First-principles data

HfWN2 [Imm2] by DFT-PBE -> ΔH$_{f}$ -0.82 eV per atom
Ge1 Hf2 O6 [Immm, orthorhombic] by DFT-PBE -> ΔH$_{f}$ -2.59 eV per atom
Cl1 K3 Mo2 O7 [P6$_{3}$/mmc, hexagonal] by DFT-PBEsol -> ΔH$_{f}$ -2.10 eV per atom
Mg1 O4 Sc2 [I4/mmm, tetragonal] by SevenNet-l3i5 (machine-learned potential) -> ΔH$_{f}$ -2.84 eV per atom
Ag3 Co1 Cu2 [P4mm, tetragonal] by DFT-PBE -> ΔH$_{f}$ 0.16 eV per atom
Mg1 O6 Sn2 Zn1 [R3, rhombohedral] by RPBE+D3 (remark: doubtful: it includes the strain energy of another functional's geometry) -> ΔH$_{f}$ -1.82 eV per atom
K2 P1 Pb2 Sb1 [P3m1, trigonal] by PW91 (remark: doubtful: it includes the strain energy of another functional's geometry) -> ΔH$_{f}$ -0.30 eV per atom
Ge1 Ni1 Si2 Tb3 [Pnma, orthorhombic] by DFT-PBE -> ΔH$_{f}$ -0.79 eV per atom